DFT results

PBE gives trigonal Nb₆CN₂ (space group P3̄m1) a theoretical band gap of 0.00 eV.